Simulation summary

CsLu2TaO6 (No. 12) / r2SCANh (remark: without LO-TO splitting) / top zone-centre optical mode 704 cm^-1
Y2Zr2O7 (No. 40) / r2SCAN (remark: without LO-TO splitting) / top zone-centre optical mode 793 cm^-1